Within r2SCAN meta-GGA, tetragonal Ca3ZnSe4O12 (I41/a) is found to have a NN Se–O separation of 1.69 Å, a NN Zn–O separation of 1.96 Å and a NN Ca–O separation of 2.32 Å. Within r²SCAN+rVV10, cubic CdBaCs2Cl6 (Fm-3m) is found to have a NN Cd–Cl separation of 2.60 Å, a NN Ba–Cl separation of 2.95 Å and a NN Cs–Cl separation of 3.93 Å. orthorhombic Ca2Ge2Bi (Cmmm) was studied in r²SCAN+rVV10, where its shortest Ge–Ge distance equals 2.49 Å, its NN Ge–Bi separation equals 2.96 Å and its NN Ca–Ge separation equals 3.11 Å. Tl2MgSnSe4 (I-42m) was studied in r²SCAN+rVV10, where its NN Sn–Se separation equals 2.55 Å, its NN Mg–Se separation equals 2.61 Å and its shortest Tl–Tl distance equals 3.38 Å. Within r2SCAN meta-GGA, monoclinic ReBaO4F (C2/m) is found to have a NN Re–O separation of 1.72 Å, a NN Re–F separation of 2.50 Å and a NN Ba–F separation of 2.51 Å. Within r2SCAN meta-GGA, monoclinic PtY6S5 (C2/m) is found to have a NN Y–Pt separation of 2.77 Å and a NN Y–S separation of 2.78 Å. Within r2SCAN meta-GGA, Ti2MnIn (P4/mmm) is found to have a NN Ti–Mn separation of 2.64 Å and a NN Ti–In separation of 2.96 Å. orthorhombic PbLiRb2I5 (Cmc21) was studied in r²SCAN+rVV10, where its NN Li–I separation equals 2.67 Å, its NN Pb–I separation equals 3.15 Å and its NN Rb–I separation equals 3.56 Å. tetragonal ZnZrSc2C (P4/mmm) was studied in r2SCAN meta-GGA, where its NN Sc–C separation equals 2.23 Å, its NN Zr–C separation equals 2.28 Å and its NN Zr–Zn separation equals 3.15 Å. monoclinic Pb2InP3O11 (P21/c) was studied in r2SCAN meta-GGA, where its NN P–O separation equals 1.50 Å, its NN In–O separation equals 2.11 Å and its NN Pb–O separation equals 2.38 Å. Within r2SCAN meta-GGA, hexagonal MoTiP (P-62m) is found to have a NN Mo–P separation of 2.39 Å and a NN Ti–P separation of 2.62 Å. cubic ZnPdMgY (F-43m) was studied in r2SCAN meta-GGA, where its NN Mg–Pd separation equals 2.93 Å, its NN Y–Pd separation equals 2.93 Å and its NN Y–Zn separation equals 2.93 Å.